Computed values

[PBE] Nb₂Se₃ [#11], (010) slab, 6.9 Å film: surface formation energy = 0.73 J/m²
[PET-OMAD-S (machine-learned potential)] Ga2Ta3 [P4/mbm], (100) surface, 13.7 Å film: surface formation energy = 2.78 J/m²
[PBE] potassium lutetium sulfide (KLuS₂) [#166], (11-20) slab, 4.0 Å film: surface formation energy = 0.45 J/m²
[r2SCAN] ThCr2Si2-type BaRu2As2 [I4/mmm], (101) surface, 11.8 Å film (remark: doubtful: it includes the strain energy of another functional's geometry): surface formation energy = 1.32 J/m²
[PET-MAD-S 1.6+D3(BJ) (machine-learned potential)] B1 potassium chloride, (110) slab, 6.8 Å film: surface formation energy = 0.39 J/m²; vs experiment: KCl (Fm-3m): mean surface energy 0.11 J/m² (298 K)
[revTPSS] 2H-aluminum nitride, (10-10) slab, 10.8 Å film (remark: doubtful: it includes the strain energy of another functional's geometry): surface formation energy = 2.33 J/m²
[MACE-MPA-0 (machine-learned potential)] ordered Mg₀.₇₅Zn₀.₂₅O [#156], (11-20) slab, 8.2 Å film: surface formation energy = 1.25 J/m²
[WC] IrNiGeSi [#31], (100) slab, 3.5 Å film (remark: doubtful: it includes the strain energy of another functional's geometry): surface formation energy = 1.57 J/m²